First-principles data

* LiTiPtAl (F$\bar{4}$3m): LDA formation energy per atom -0.90 eV atom⁻¹
* TaIrPtZn (I$\bar{4}$m2): r2SCAN formation energy per atom -0.65 eV atom⁻¹
* Al4BP5 (R3m): r2SCAN formation energy per atom -0.52 eV atom⁻¹
* K$_{2}$Na$_{2}$ThS$_{4}$ (C2/m): HSE06 (remark: doubtful: it includes the strain energy of another functional's geometry) formation energy per atom -1.62 eV atom⁻¹
* C$_{2}$H$_{3}$AgClN (P2$_{1}$/m): HSE06+D3(BJ) formation energy per atom -0.05 eV atom⁻¹
* KRbNa$_{2}$S$_{2}$ (P4mm): MS2 formation energy per atom -1.20 eV atom⁻¹
* Zn2SeTe (Pmmn): PBEsol formation energy per atom -0.27 eV atom⁻¹
* Na2AsH (I4mm): RPA@r²SCAN formation energy per atom -0.44 eV atom⁻¹
* PbTe$_{3}$ (P4/mmm): RPA@r²SCAN formation energy per atom -0.13 eV atom⁻¹
* SnHfS$_{2}$Se$_{2}$ (C2): r2SCAN (remark: doubtful: it includes the strain energy of another functional's geometry) formation energy per atom -0.85 eV atom⁻¹
* Rb$_{2}$AuBr (R$\bar{3}$m): LDA formation energy per atom -1.03 eV atom⁻¹
* SrAl2Zn2Ga2 (R-3m): r²SCAN+SOC (remark: doubtful: it includes the strain energy of another functional's geometry) formation energy per atom -0.21 eV atom⁻¹
* Ba2MgTe2Cl2 (I4/mmm): r²SCAN+rVV10+SOC formation energy per atom -1.98 eV atom⁻¹
* Mg$_{2}$AgAu$_{4}$ (I4/mmm): r2SCAN formation energy per atom -0.34 eV atom⁻¹
* InYAl$_{4}$ (P$\bar{3}$m1): PET-OMat-S (machine-learned potential) formation energy per atom -0.22 eV atom⁻¹
* MgPbSnS$_{3}$ (P3m1): PBEsol formation energy per atom -0.79 eV atom⁻¹